Simulation summary

compound  space group  case  method  remark  result
TiMo$_2$SnS$_8$ (titanium molybdenum tin sulfide)  No. 12  -  DFT (PBE)  -  DOS near E$_F$ (about ±0.4 eV) 0.502 states/eV per atom
NbS$_5$SeW$_2$  No. 8  two-dimensional (2D) nanosheet, thickness of 2 layers  PBE+D3(BJ)  -  DOS near E$_F$ (about ±0.2 eV) 0.410 states/eV per atom
AlInN2  R3m  C substituting for N (next to 3 Al and 1 In), 25% C  LAK  doubtful  total magnetization of the cell 0.292 μB; max. atomic spin moment m$_s$ 0.165 μB
Cd3SSe2  P-3m1  (11-20) surface, 3.9 Å film  DFT (PBEsol)  -  electron affinity 4.33 eV